Crystal; Space group; System; Theory; Result
orthorhombic MoNb₂Si₆; C222, #21; -2.25% (001) biaxial strain; r2SCAN; "maximum first-shell Nb–neighbour separation r_max 2.722 Å; lattice strain Δd/d0 of the (001) planes 1.108 %"
monoclinic Nb₈As₃P₅; Cm, #8; +3% (001) biaxial strain; r2SCAN; "maximum first-shell Nb–neighbour separation r_max 2.668 Å; lattice strain Δd/d0 of the (001) planes -2.290 %"
monoclinic NbTaLa₂O₈; P2, #3; uniaxial strain ∥ [001]: +1%; PBEsol; "maximum first-shell Nb–neighbour separation r_max 2.238 Å; mean strain normal to the load axis -0.335 %"
orthorhombic WNbSi₄; Amm2, #38; -; PBE; maximum first-shell Nb–neighbour separation r_max 2.745 Å